First-principles data

[DFT (r2SCAN)] orthorhombic YOF (Pnma), at T = 600 K: cutoff frequency for 50% of the phonon heat transport = 90 cm^-1, cutoff frequency for 90% of the phonon heat transport = 263 cm^-1
[DFT (r2SCAN)] orthorhombic Ce₂(CN₂)NCl (Cmmm), at T = 600 K: cutoff frequency for 50% of the phonon heat transport = 58 cm^-1, cutoff frequency for 90% of the phonon heat transport = 173 cm^-1
[DFT (r2SCAN)] cubic MgInCr₄Se₈ (F4̄3m), at T = 600 K: cutoff frequency for 50% of the phonon heat transport = 43 cm^-1, cutoff frequency for 90% of the phonon heat transport = 96 cm^-1
[DFT (r2SCAN)] hexagonal Sm₂OSeF₂ (P6₃/m), at T = 300 K: cutoff frequency for 50% of the phonon heat transport = 51 cm^-1, cutoff frequency for 90% of the phonon heat transport = 133 cm^-1